We ran DD-PBE0 on HSE06 geometries on a nearest-neighbor N(i)–Fe(Ga) pair in gallium(III) nitride (GaN) (charge +1, spin 5/2, about C1 symmetry, nucleus: Ga with 4 N at 1.90 to 2.01 Å, 3.47 Å from the atom with the most spin) (remark: a state with opposed spins is lower; not HSE06's ground state) and found that its quadrupole coupling eQVzz/h of ⁶⁹Ga is 50.3 MHz and its net spin on the atom (in its Voronoi cell) is 0.036 electrons.
We ran DD-PBE0 on HSE06 geometries on F on O's site next to Li on Ga's site in beta-Ga2O3 (C2/m) (charge +2, spin 3/2, on the Ga site with 4 O at a mean 1.84 Å and the O site with 4 Ga at a mean 2.01 Å, about Cs symmetry, nucleus: Ga with 6 O at 1.93 to 2.06 Å, 4.4 Å from the atom with the most spin, mean of 2 alike) (remark: the ground state is unsure; the sign means little, as η is near 1) and found that its quadrupole coupling eQVzz/h of ⁶⁹Ga is 10.7 MHz.